DFT results

Q: What does r2SCAN give for LiAu (Fm-3m)?
A: The enthalpy of formation is -0.3 eV per atom.

Task: estimate the r2SCAN result for La23TcO24(SO)(O2)11 (Pm).
Answer: enthalpy of formation -3.0 eV per atom

Q: What does r2SCAN+rVV10 give for the (310) surface plane of wakefieldite (yttrium vanadate)?
A: The surface formation energy is 1.0 J m-2.

Task: estimate the r2SCAN result for the (0001) surface of Co3Rh2Pd4 (R-3m).
Answer: Ead of O using r²SCAN 1.46 eV

In experiments on BeO (P63mc), the band gap is 10.5 eV.
Task: estimate the HSE06 result for beryllium monoxide (R3m).
Answer: calculated bandgap 9.6 eV

Task: estimate the r2SCAN result for the (111) surface of HfFeCo2 (P4/mmm).
Answer: surface formation energy 2.4 J m-2

Task: estimate the r2SCAN result for tricalcium dinitride (P-1).
Answer: net magnetic moment μ 0.0 μ_B/atom

Q: What does r2SCAN+rVV10 give for Pr2SeS2 (Pnma)?
A: The enthalpy of formation is -2.4 eV per atom.